Within r2SCAN+rVV10, HgSn2As2 (space group #166) is found to have a net magnetic moment of 0.0 μB/atom.

SiSeS (space group I41/a) was studied in r²SCAN, where its net magnetic moment equals 0.0 μB/atom.

PaGe (space group #225) was studied in GGA-PBEsol, where its net magnetic moment equals 0.0 μB/atom.

Within r²SCAN, RhIrSb6 (space group #12) is found to have a net magnetic moment of 0.0 μB/atom.

Within r²SCAN, YMgAgPo3 (space group #160) is found to have a net magnetic moment of 0.0 μB/atom.

ZnGe3Si4As2 (space group #119) was studied in r²SCAN, where its net magnetic moment equals 0.0 μB/atom.

Within r2SCAN+D4, Sc3C2 (space group P-3m1) is found to have a net magnetic moment of 0.0 μB/atom.

Within r2SCAN+rVV10, In3GaS4 (space group #6) is found to have a net magnetic moment of 0.0 μB/atom.